rev-vdW-DF2 run on elementary step MoI4* + SiI3* → MoI3* + SiI4* on Si-terminated Mo5Si3(110) (remark: this method missed its lab check; close to its periodic image, so may depend on the cell's size; the saddle is only one stage's, and another may be higher; DFT didn't follow the whole path) finished: activation energy relative to the separately adsorbed reactants = 1.92 eV
r²SCAN run on monoclinic HfO2 (#14), defect pair of Zr incorporated on the Hf sublattice and an interstitial H atom, charge +1, C1 symmetry, local vibrational mode: the 2nd highest of 2, a bend or wag of H across its bond to O finished: fraction of the mode's kinetic energy localized on the defect's H atom = 0.89, fractional contribution to the kinetic energy of the mode from one oxygen atom located 0.98 Å from the defect hydrogen = 0.07